Computed values

Within r2SCAN, Cu3AlSe4 [#121] is found to have a formation enthalpy of -0.48 eV atom⁻¹.
Within r²SCAN+U+rVV10, LiMnCl3 [R-3] is found to have a highest magnetic moment on any atom of 4.48 Bohr magnetons, a magnetic polarization J of 0.00 T and a FM stabilisation energy against the most favourable competing order of -1 meV per magnetic atom.
Within a model fitted to full electron-phonon transport (PBEsol, on bands fitted to HSE06's, with spin-orbit coupling), defect chalcopyrite CdAl2Te4 is found to have a peak directionally averaged thermoelectric power factor for electrons, predicted by a model fit to full matrix elements of 7.9 μW/(cm K²).
Within HSE06, Li2SiS3 [#36] is found to have a phonon thermal conductivity along a at 300 K from the BTE with HSE06 force constants of 5.02 W/m·K, a HSE06 phonon thermal conductivity in the b direction at 300 K from Boltzmann transport theory of 6.30 W/m·K, a BTE-predicted c-direction phonon thermal conductivity κph at 300 K in HSE06 of 7.43 W/m·K, a Λ50 at 300 K (phonon BTE, HSE06) of 68.5 nm, an isotopically pure mean κL at 300 K (HSE06, BTE) of 6.31 W/m·K and a four-phonon scattering fraction for heat-carrying phonons at 300 K (BTE, HSE06) of 14.2 %.
Within r²SCAN+rVV10, with independent particles, ScNi2In2 [#164] is found to have a film k at 193 nm of 2.11 and a 193 nm refractive index (RI) of the film of 0.96.
Mg3Si4O10(O2) [#9] was studied in r²SCAN+rVV10, where its formation enthalpy equals -2.83 eV atom⁻¹.
Within r2SCAN, ZrNF (zirconium nitride fluoride) [#14] is found to have a largest eigenvalue of κ_lat (r2SCAN, phonon BTE, T = 300 K) of 9.19 W/m·K.
Within r2SCAN, MnGa2 [#2] is found to have a mass per unit volume of 7.12 g/cm3, a formation energy ΔEcp relative to the most competing phases of 84 meV atom⁻¹, an atomization energy per atom of 3.07 eV atom⁻¹ and an electronic density of states at the Fermi level N(EF) of 0.47 per eV per atom.